Computed values

With PBEsol on HSE06 geometries, we obtain for Ti substituting for Hf adjacent to the N interstitial (Ti_Hf–Nᵢ) in m-HfO₂ (charge +2, spin 1/2, about C1 symmetry, nucleus: O with 4 Hf at 2.08 to 2.26 Å, 2.46 Å from the atom with the most spin) an isotropic ¹⁷O hyperfine constant A_iso of -10.8 MHz, an anisotropic ¹⁷O hyperfine coupling constant b (A∥ = a + 2b) of -3.18 MHz, an electric quadrupole interaction constant eQV_zz/h of O-17 of -1.07 MHz and a Voronoi atomic spin population ρ of 0.019 electrons.
Calculations on the gas-phase ligand exchange Nb(CH3)2Cl3 + Al(CH3)3 → Nb(CH3)3Cl2 + Al(CH3)2Cl with PW6B95-D3(BJ)//ωB97X-D3(BJ) (remark: not checked against measurements) yield a ΔH of reaction at 298 K of -20.6 kJ mol⁻¹.
With r²SCAN+rVV10, we obtain for a zero-bias junction of w-Al₀.₆₇Sc₀.₃₃N(0001) with Ir-terminated IrAl(001) on both sides (8 cation planes thick, ordered alloy with zigzag chains of the rarer cation, CsCl-type IrAl strained to fit the film, abrupt single-domain model, polarized from bottom to top, with one N moved from the film's outermost layer into the electrode at the bottom interface, one per 83 Å², neutral cell, planes counted from the interface that the polarization points away from) (remark: not checked against measurements; the electrode is strained by up to 5.7%) a mean net Bader charge on the cations of cation layer 7 of 2.22 e and a mean net Bader charge on the cations of cation layer 8 of 2.16 e.
With rev-vdW-DF2, we obtain for Ni(iPr-dad)2 adsorbed on Ni/Si-terminated NiSi(111) precovered with 3.9 Cl per nm² (1.54 nm² cell, iPr-dad: 1,4-diisopropyl-1,4-diazabutadiene) (remark: includes a transfer of charge that depends on the cell, and is probably overstated; the search may have missed a lower arrangement of the layer) a net Bader charge of the adsorbate of 0.54 e, a work-function difference between the surface with and without the adsorbate of -1.70 eV and a highest harmonic wavenumber of the adsorbate of 3100 cm⁻¹.
Calculations on an intact Ga–O bond close to the Al₂O₃/Al₀.₂₅Ga₀.₇₅N(0001) interface (0.1 Å into the amorphous Al2O3 from interface 1, the Ga face, (0001), of Al0.25Ga0.75N against Al2O3, total charge 0, reaction: Ga-O + H2 → Ga-H + H-O) with r²SCAN+rVV10 + transition-state theory with a kT/h prefactor (remark: one path at one site in one model; not checked against measurements) yield a log10 of the forward rate constant (s⁻¹) from the ZPE-corrected barrier at 125 °C of -0.1, a log10 of the forward rate constant (s⁻¹) from the ZPE-corrected barrier at 400 °C of 5.5, a log10 of the reverse-reaction rate per second with zero-point vibrational energy correction, 125 °C of 7.1 and a log10 of the reverse-reaction rate per second with zero-point vibrational energy correction, 400 °C of 9.7.
With RPBE//rev-vdW-DF2, we obtain for adsorbed HI on the Al/Cu-terminated (001) facet of the η2 phase of CuAl (lattice parameters a > c > b) (remark: the same calculation in rev-vdW-DF2 missed its lab check; some starts fell apart, so it may be short-lived) an adsorption energy ΔE_ads (exothermic negative) of 0.02 eV.
With HSE06 on r²SCAN geometries, we obtain for an In atom (bonded to 5 O; 2.50 Å from the defect) at an O vacancy holding one H (charge +1; as H on metal; the missing O was bonded to 3 In; nearest metals In at 2.1 Å, In at 2.2 Å, In at 2.5 Å, Zn at 3.1 Å and Zn at 3.1 Å) in amorphous indium-zinc oxide (2:1 In:Zn) (remark: such values missed their lab check, which had only other elements; a learned potential made the glass) a nuclear quadrupole interaction constant C_Q(¹¹⁵In) of 217 MHz.
With PW6B95-D3(BJ)//ωB97X-D3(BJ), we obtain for the entrance-channel complex of the gas-phase SiH(OCH₃)₃ + AlH₃ → SiH₂(OCH₃)₂ + AlH₂(CH₃O) exchange reaction (S = 0) (remark: not checked against measurements) a H(298 K) − ΣH(free reactants, 298 K) of -96.0 kJ mol⁻¹.
Calculations on GaN (wurtzite), Zn content 16.7% and Ti content 16.7% of cation sites ((0001)-oriented film at +2% epitaxial strain, biaxial, one Ga₃₂Zn₈Ti₈N₄₈ special quasirandom structure, uniform switching through the hexagonal layered (h-BN-type) phase) with DFT (PBEsol) (remark: the same calculation in r2SCAN+rVV10 missed its lab check; real films switch at far lower fields) yield a homogeneous-switching coercive field from the path's steepest slope, forward of 23.5 MV/cm and an intrinsic Ec from the steepest slope of the path (backward) of 23.2 MV/cm.
With DFT (PBEsol), we obtain for a 5-atom Sb cluster on TiN(111), with a full layer of F in the places of the next N (unreacted with the surface) (remark: the same calculation in r2SCAN+rVV10 missed its lab check; an idealized termination) an E(heaped or upright) − E(flat-lying) of -0.98 eV.
With optB88-vdW//rev-vdW-DF2, we obtain for Al(CH₃CH(CH₂)CH₃)3* + RuCl₄* → Al(CH₃CH(CH₂)CH₃)3Cl* + RuCl₃* on the Al-terminated RuAl(100) surface (remark: the same calculation in rev-vdW-DF2 missed its lab check; a lower minimum lies just before the saddle; further bonds break past the saddle) an activation barrier from reactants adsorbed at infinite separation of 0.35 eV.
With r²SCAN on HSE06 geometries, we obtain for Cr substituting for Ge (CrGe) in argutite (GeO₂) (charge -1, spin 3/2, about D2h symmetry, nucleus: Ge with 6 O at 1.84 to 1.92 Å, 3.43 Å from the atom with the most spin, mean of 4 alike) a ⁷³Ge quadrupolar coupling constant of 23.2 MHz and a Voronoi atomic spin population ρ of 0.002 electrons.